DFT results

compound & symmetry & method & result \\
\hline
Fe2NiPtSi4 & Amm2, orthorhombic & PET-OMat-S (machine-learned potential) & G_Hill 69.60 GPa; VRH Young's modulus 184.8 GPa; Poisson's ratio from the Hill-averaged bulk and shear moduli 0.327; polycrystalline longitudinal sound velocity 5.815 km/s; vt (polycrystal) 2.947 km/s; Debye temperature from elastic constants 425.2 K \\
I4In3Rb & Cmmm, orthorhombic & AM05 & G_Hill 5.79 GPa; VRH Young's modulus 15.21 GPa; Poisson's ratio from the Hill-averaged bulk and shear moduli 0.314; polycrystalline longitudinal sound velocity 2.197 km/s; vt (polycrystal) 1.145 km/s \\